bare NiAl(110), surface Al atom (bonded to 6 Ni and 2 Al, and to F of the adsorbate; 0.2 Å above the adsorbate-free surface's top heavy atom) beside reacted CF3 (split into CF2 (on Ni) and F (on Al)), coverage 1.08 per nm² by PBEsol ΔSCF on r²SCAN+rVV10 geometries (remark: its lab check passed, but had no case like this; its calibration, in a metal, may not carry over; other products may be lower) → Al 2p3/2 BE (vs. EF, one-point calibration to experiment) 72.80 eV
amorphous In-Zn-O with In:Zn = 2:1, O atom (neighbours In at 2.05 Å (which has 4 O), In at 2.16 Å (6 O), In at 2.38 Å (6 O), In at 2.41 Å (6 O); 1.82 Å from the defect) at an O vacancy (charge +2; the missing O was bonded to 3 In; nearest metals In at 2.2 Å, In at 2.4 Å, In at 2.6 Å, In at 3.2 Å and Zn at 3.3 Å) by HSE06 ΔSCF on r²SCAN geometries (remark: not checked against measurements; a learned potential made the glass; without the cell's charged background, about 0.2 eV higher per unit of positive charge) → O 1s XPS binding energy shift vs. the mean over O atoms in the defect-free film 0.50 eV
clean TiN(100) surface, ordered monolayer of the phosphonic acid C12H27O3P (R-PO(OH)2 → RPO3* + H2, R = dodecyl) by r²SCAN+rVV10 on rev-vdW-DF2 geometries (remark: not checked against measurements; a small difference, which magnifies errors) → incremental reaction energy per added molecule (3.20 → 3.74 nm⁻², negative if exothermic) -2.2 eV, incremental reaction energy per added molecule (3.74 → 4.48 nm⁻², negative if exothermic) -3.0 eV
beta-silicon nitride, Al_{Si}, charge 0, spin 1/2, about Cs symmetry, nucleus: N with 2 Si at 1.77 Å and 1 Al at 1.91 Å, with the most spin by r²SCAN on HSE06 geometries → quadrupolar coupling constant CQ for nitrogen-14 3.18 MHz, Voronoi spin population of the atom 0.599 electrons